DFT results

Compound; Space group; Functional; Mean phonon thermal conductivity κ_ph at a temperature of 300 K [W m⁻¹ K⁻¹]; Mean phonon thermal conductivity κ_ph at 300 K, excluding phonon-isotope scattering [W m⁻¹ K⁻¹]
SnSi3; P2/m; PET-OMat-S (machine-learned potential); 29.12; 31.48